DFT results

formula & space group & system & theory & remark & result \\
\hline
mono-F-terminated Ge(111), one F per top-layer Ge & - & etch step (*Ge)GeF3 + Cl2(g) → *GeCl + GeClF3(g) (Cl2 breaking the last Ge-Ge back bond; once the site has reacted with 2 F2), A = 1.25 nm² per surface cell & ωB97M-V//r2SCAN+rVV10 & not checked against measurements; an adsorbed atom starts beneath the surface & ΔE$_{rxn}$ (separated reactants → separated products) -2.31 eV \\
amorphous Ga-Zn-O with Ga:Zn = 2:1 & - & Ga atom (bonded to 4 O; 2.97 Å from the defect) at an O vacancy holding one H (charge +1; as H on metal; the missing O was bonded to 2 Ga and 1 Zn; nearest metals Ga at 1.7 Å, Zn at 1.8 Å, Ga at 3.0 Å, Zn at 3.3 Å and Ga at 3.5 Å) & r2SCAN & such values missed their lab check; a learned potential made the glass & ⁷¹Ga quadrupole coupling C_Q (eQV_zz/h) 17.3 MHz; EFG tensor asymmetry 0.42 \\
gas-phase reaction MoO2Br2 + Si(OH)3(Si(OH)3) → MoO2(Si(OH)3)Br + SiBr(OH)3 & - & second reactant: a molecular model of an oxygen vacancy, which is an Si-Si bond; surface modeled: silica & r2SCAN-D4//ωB97X-D3(BJ) & not checked against measurements; a species has a lower, rearranged form & enthalpy of reaction at 298 K 17.8 kJ/mol \\
reactant complex (RC) for the abstraction HfI$_{4}$(g) + GeH$_{3}$(g) → HfI$_{3}$(g) + GeH$_{3}$I(g) & - & doublet state & r2SCAN-D4//ωB97X-D3(BJ) & not checked against measurements; strong spin-orbit coupling is left out & enthalpy relative to the separated reactants at 298 K -29.3 kJ/mol \\
bixbyite In$_{2}$O$_{3}$ & - & Ti$_{In}$–Va$_{In}$ center, first In site 6-coordinate by O, mean 2.18 Å, second In site 6-coordinate by O, mean 2.19 Å, spin-only moments 1 μB (charge -1) and 0 μB (charge -2), charge -1 in a higher-lying local minimum & HSE06 & one charge is never the lowest (negative U); the carrier changes its orbital on the way; the host also self-traps holes; such barriers missed their lab check, and real ones can be far lower & Marcus barrier for hole capture in charge state -2 0.05 eV \\
H atom transfer from adsorbed CH$_{3}$CCHCCH$_{2}$ to the Al-terminated Ni$_{2}$Al$_{3}$(10$\bar{1}$1) surface, leaving CH$_{3}$CCHCCH* & - & - & rev-vdW-DF2 & - & C-H bond length in the transition state (breaking bond) 1.74 angstrom; modulus of the imaginary harmonic frequency of the transition structure on a rigid slab 758 1/cm; net Bader charge of the adsorbate at the transition state -3.13 e; ZPE correction to the forward barrier -0.15 eV \\
hexagonal Ti$_{2}$AlC & P6$_{3}$/mmc & argon trapped by the titanium vacancy & r2SCAN+rVV10 on rescaled r2SCAN geometries & not checked against measurements; the lone vacancy reconstructs, with one Al atom moved from its own site to a site of Ti & common logarithm of the vacancy content per matrix atom that puts half of the Ar in Ar–vacancy complexes at 100 °C -53.6; common logarithm of the vacancy content per matrix atom that puts half of the Ar in Ar–vacancy complexes at 400 °C -30.2; common logarithm of the vacancy content per matrix atom that puts half of the Ar in Ar–vacancy complexes at 800 °C -19.3 \\
edge Si-H bond cleavage of Si(OH)-H by NH$_{2}$O⁻ in water, on a ten-atom Si cage terminated with H like a (100) face (silicon cluster model) & - & 3 extra explicit H2O, [etchant] = 1 M, associative pathway & LC-ωPBE-D3(BJ)/SMD//B3LYP-D4 & this method missed its lab check; the change with temperature is unreliable & lg(k/s⁻¹) per bond from Eyring theory at 80 °C and c(etchant) = 1 mol/L 5.0 \\